Computed values

crystal, symmetry, functional, remark, maximum zone-center phonon frequency (no LO-TO splitting) [cm⁻¹]
ordered Sn0.25Ge0.75, P-3m1, PBEsol, without LO-TO splitting, 270